Simulation summary

r2SCAN+rVV10 gives BaS₃(001) with a Pd₃Sn(111) overlayer (remark: this method failed a lab check: work of separation) a work of separation of 1.27 J m-2.
r2SCAN with HSE06 band edges predicts that the Si(100)/HfSi₂ interface, with segregated W (remark: this method failed a lab check: a barrier's change on adding atoms) has an E_c − E_F at the interface of 0.279 eV and an E_F − E_v at the interface of 0.840 eV.
DFT (r2SCAN) predicts that the a-Ti₀.₈Mg₀.₂O₁.₈/GaN heterojunction (remark: a learned potential made the glass) has a density of the insulating layer of 3.31 g/cm³ and an insulator ε_∞ of 4.33.
r2SCAN+rVV10 with HSE06 band edges predicts that Ag(110) on Ca₃WO₆(010), lattice match 3 (remark: this method failed a lab check: a barrier's change between two metals on one substrate) has an E_c − E_F at the interface of 0.769 eV and an E_F − E_v at the interface of 3.85 eV.